| formula | symmetry | case | theory | remark | result |
|---|---|---|---|---|---|
| MgNbRuNi intermetallic | F-43m | - | SevenNet-l3i5 (machine-learned potential) | - | Voigt–Reuss–Hill shear modulus 41.94 GPa; aggregate Young's modulus Y (VRH) 116.5 GPa; C11 212.9 GPa; C12 154.7 GPa; C44 53.56 GPa; Hill-averaged Poisson ratio 0.389 |
| rubidium yttrium indium fluoride (RbYIn2F6) | R3 | at a pressure of 6 GPa | HSE06 hybrid DFT | - | frequency of the lowest Γ-point optical mode (negative values denote imaginary frequencies) 53.79 cm^-1 |
| Ti3RuCN3 | R3m | - | HSE06 hybrid DFT | - | theoretical band-gap energy 0.0 eV |
| potassium titanium fluoride (KTiF5) | Immm | - | SevenNet-0 (machine-learned potential) | without LO-TO splitting | highest optical phonon frequency at Γ 618 cm^-1 |